Calculated properties

At the LDA level, tetragonal Ti₄N₅ (I4/m) (shear strain of +1.8% between the [110] and [001] directions) shows a density of states within about 0.2 eV of the Fermi level of 0.236 states/eV per atom. At the r²SCAN+D3(BJ) level, monoclinic MoSeTe (Pm) (-1% (001) biaxial strain) shows a density of states within about 0.4 eV of the Fermi level of 0.262 states/eV per atom, an energy relative to the unstrained cell of 2.552 meV/atom and a mean in-plane stress, positive in tension of -1.737 GPa. According to GGA-PBEsol, Ruddlesden-Popper Sr₂SnO₄ (I4/mmm) (-3% strain applied along the [110] axis) has a volume of 14.5 Å³ per atom. At the rev-vdW-DF2 level, W3SnSe8 (P-6m2) shows a volume of 21.7 Å³ per atom. At the PET-OMat-S (machine-learned potential) level, triclinic Ti₂Mo₈AlNi (P1̄) shows a formation energy of -0.06 eV per atom. At the PET-OMAD-S (machine-learned potential) level, tetragonal GeSi₇ (P4̄m2) shows a shear modulus (Hill average) of 49.33 GPa, a Young's modulus (Hill average) of 124.0 GPa, an elastic constant C11 of 158.2 GPa, an elastic constant C12 of 36.10 GPa, an elastic constant C13 of 61.11 GPa and an elastic constant C33 of 132.4 GPa. At the HSE06+D3 level, monoclinic As₂OS₂ (C2/m) shows an electron effective mass of 0.47 electron masses. According to HSE, rhombohedral KBrI₆ (R3̄m) (remark: doubtful) has an extinction coefficient at 589 nm of 0.084. At the SevenNet-0 (machine-learned potential) level, Mg2Ge2S3Se (C2/m) shows a volume of 19.5 Å³ per atom. According to GGA-PBEsol, Zn4CdS4Te (I4/m) has a volume of 18.1 Å³ per atom. According to GGA-PBEsol, orthorhombic CoCrSb (Pnma) has a density of 8.802 g/cm³, a mean distance to the nearest neighbour of 2.500 Å, a lattice constant a of 5.342 Å, a lattice constant b of 3.599 Å, a lattice constant c of 9.134 Å and a mean distance from the Co site to its 15 nearest neighbours of 2.952 Å. At the HSE level, orthorhombic Rb₂NaFeBr₆ (Immm) (ferromagnetic alignment) shows a largest spin moment on one atom of 4.015 μB. At the r²SCAN level, monoclinic Ag₄NiIn₃ (P2/m) (+2% (100) biaxial strain) shows a density of states within about 0.2 eV of the Fermi level of 0.329 states/eV per atom. At the rSCAN level, SbAs3Se2Te4 (Pm) shows a calculated band gap of 0.30 eV. According to evGW@r²SCAN, rhombohedral NiMoF₆ (R3̄) (-1.2% strain applied along the [0001] axis) has a calculated band gap of 4.40 eV. According to LDA, tetragonal MoRu₄Ge₃ (I4/mmm) (remark: doubtful: it includes the strain energy of another functional's geometry) has a formation energy of -0.07 eV per atom. According to GGA-PBEsol, cubic HfZrNi₄ (F4̄3m) has a volume of 13.4 Å³ per atom. According to GGA-PBEsol, Fe2Pt3Al (Cmmm) (spins ferromagnetic) has a magnetic moment of 1.06 μB per atom. At the PET-MAD-S 1.6 (machine-learned potential) level, BaSr2RuSb2O6 (P3m1) (+3% biaxial strain in the (0001) plane) shows a volume of 16.8 Å³ per atom. According to GGA-PBEsol, Ti2RuNiBi2 (I-42d) (+1.6% biaxial strain in the (001) plane) (remark: doubtful: the gap is so narrow that the bands may be inverted) has a hole mass (harmonic mean over directions) of 0.696 m_e. According to AM05, TaNb2TiCo8 (P3m1) (remark: doubtful: it includes the strain energy of another functional's geometry) has a formation energy of -0.21 eV per atom. According to LDA, Fe2Si (P-3m1) (-1% biaxial strain in the (0001) plane) has an energy relative to the unstrained cell of 3.764 meV/atom and a mean in-plane stress, positive in tension of -5.941 GPa. At the TM level, tetragonal RuPt₂Ni₂Co₅ (P4mm) shows a density of states within about 0.2 eV of the Fermi level of 1.159 states/eV per atom, a spin polarisation near the Fermi level of -54.52 % and a largest spin moment on one atom of 1.933 μB. At the HSE12 level, CaHfS3 (R-3) shows a calculated band gap of 3.55 eV. According to r²SCAN+rVV10, hexagonal BaAl₂Fe₂O₇ (P6₃/m) (P = 4.5 GPa) (remark: doubtful) has a hole mass (harmonic mean over directions) of 1.849 m_e. At the mBJ level, rhombohedral Lu₄Si₃GeO₁₄ (R3̄m) shows a hole mass (harmonic mean over directions) of 1.789 m_e. According to vdW-DF-cx, monoclinic PdCu₂Sn₄ (C2/m) has a density of states within about 0.2 eV of the Fermi level of 0.349 states/eV per atom. According to MS1, Ca2Lu3ScO8 (Cm) (remark: doubtful: it includes the strain energy of another functional's geometry) has a formation energy of -3.47 eV per atom. At the PET-OMat-S (machine-learned potential) level, monoclinic Ag₂CuIn₉ (C2/m) (remark: doubtful: it relaxed to a cell whose proportions differ from the given one's by over 8%) shows a formation energy of 0.06 eV per atom. According to r²SCAN+D3(BJ), C6H6AlIO2 (P-1) has a volume of 12.1 Å³ per atom. At the HSE level, triclinic FrCs₃H₄O₄ (P1) (P1-ordered, unlike-pair fraction 45%) shows a density of 4.825 g/cm³, a mean distance to the nearest neighbour of 1.657 Å, a lattice constant a of 7.758 Å, a lattice constant b of 7.761 Å and a lattice constant c of 8.863 Å. According to r²SCAN, trigonal In₄NP₂Sb (P3m1) has a formation energy of -0.07 eV per atom.